DFT results

With RPBE//r2SCAN+rVV10, we obtain for the etch step (*Ge)Ge(OH)3 + H2O(g) → *GeH + Ge(OH)4(g) (H2O breaking the last Ge-Ge back bond; once the site has reacted with 2 H2O) on Ge(111) with a single hydrogen atom chemisorbed on each first-layer germanium atom (1.25 nm² surface cell) (remark: not checked against measurements) an initial-state adsorption energy E_ad (negative for binding) of -0.19 eV.